First-principles data

## Fe adatom on Au(111)
r2SCAN+rVV10 results
remark: this method missed its lab check on barriers
hopping diffusion barrier in the easiest direction: 0.119 eV

## the gas-phase ligand exchange Cu(acac)2 + BCl3 → Cu(acac)Cl + BCl2OC(CH3)(CHC(CH3)(O)), acac: acetylacetonate
r2SCAN-D4//ωB97X-D3(BJ) results
remark: not checked against measurements
reaction enthalpy at 298 K: -74.6 kJ/mol

## hydroxylated m-HfO2(-111) surface with terminal OH, bridging OH and H2O coverages of 2.3, 2.3 and 2.3 nm⁻², C atom (bonded to H, N and C; one of 2 alike) of intact adsorbed pyridine, θ = 0.76 nm⁻²
PBEsol ΔSCF on r2SCAN+rVV10 geometries results
remark: not checked against measurements
core-level C 1s binding-energy shift (relative to C bonded to H, N and C in gaseous pyridine): -0.37 eV

## alpha-aluminum oxide, copper dopant on an aluminum site, spin magnetic moments of 2 and 1 μB in charge states 0 and -1, respectively
HSE06 results
remark: such energies were too low in their lab check
vertical emission energy if radiative (electron capture at charge 0): 4.36 eV
vertical photoionization energy (electron release from charge -1): 6.65 eV
vertical emission energy if radiative (hole capture at charge -1): 1.46 eV
vertical photoionization energy (hole release from charge 0): 3.76 eV

## a-InGaZnO (In:Ga:Zn = 3:2:1), O atom (bonded to 2 In and 2 Ga at 1.85 to 2.63 Å), defect-free, melt-quenched sample 3
HSE06 on r2SCAN geometries results
remark: such values missed their lab check; a learned potential made the glass
quadrupole coupling C_Q of ¹⁷O: 4.08 MHz

## Ge(110) whose top Ge atoms each carry one H, after 4.4 O per nm² have adsorbed, removal of one surface atom as Ge(g), 1.36 nm² surface cell
r2SCAN+rVV10 results
remark: not checked against measurements; an upper bound
removal energy (at the easiest site found, with any ligands taken from the surface): 6.76 eV

## trigonal lithium niobate, iridium dopant on a niobium site
r2SCAN with HSE06 band edges results
remark: such peaks were too low in GaN
emission peak if radiative (electron capture at charge +1): 1.81 eV

## Si0.5Ge0.5(100) with all dimers as OH–Si–Ge–H, alternating in orientation along the row, B atom (bonded to 3 F, and to O of the surface) of intact adsorbed BF3, θ = 0.82 nm⁻²
PBEsol ΔSCF on r2SCAN+rVV10 geometries results
remark: not checked against measurements; one random arrangement of the alloy
core-level B 1s binding-energy shift (relative to B bonded to 3 F in gaseous BF3): -3.78 eV

## a shorted capacitor of wurtzite Zn0.67Mg0.33O (0001) between Ta(110) electrodes, 8 cation planes thick, ordered alloy with zigzag chains of the rarer cation, bcc Ta strained to fit the film, single domain
RPBE on r2SCAN+rVV10 geometries results
remark: the same calculation in HSE06 missed its lab check; an interface reacted; carriers spilled into the film in r2SCAN+rVV10, so barriers and fields reflect a pinned band edge, not the interface
electron barrier (interface that the polarization points away from): -0.42 eV
electron barrier (interface that the polarization points toward): -0.36 eV
hole barrier (interface that the polarization points away from): 2.26 eV
hole barrier (interface that the polarization points toward): 2.20 eV

## gas-phase ion-pair formation e⁻ + Ru(CO)4(NCMe) → Ru(CO)3(NCMe)⁻ (rearranged) + CO⁺ + e⁻, NCMe: acetonitrile
PBE0-D3(BJ)//ωB97X-D3(BJ) results
remark: not checked against measurements
thermochemical threshold energy at 0 K: 14.08 eV

## gaseous TaO2Cl, name: chlorodioxotantalum
G0W0@ωB97X-D3(BJ)//ωB97X-D3(BJ) results
remark: not checked against measurements
binding energy of occupied level 1 (counted from the highest, with levels of like energy grouped): 10.9 eV
binding energy of occupied level 2 (counted from the highest, with levels of like energy grouped): 11.8 eV
binding energy of occupied level 3 (counted from the highest, with levels of like energy grouped): 12.0 eV
binding energy of occupied level 4 (counted from the highest, with levels of like energy grouped): 12.2 eV
binding energy of occupied level 5 (counted from the highest, with levels of like energy grouped): 12.9 eV
binding energy of occupied level 6 (counted from the highest, with levels of like energy grouped): 13.0 eV

## F-43m phase of InAs with N-for-As substitution at 6.25% of the As positions (doping level 1.1×10²¹ cm⁻³), without spin-orbit coupling, r2SCAN+rVV10 cell size and shape kept as before doping, periodically spaced neutral dopants
TASK on r2SCAN geometries results
remark: the same calculation in HSE06 missed its lab check
calculated change in the band gap on doping (between the host-like band edges): -0.503 eV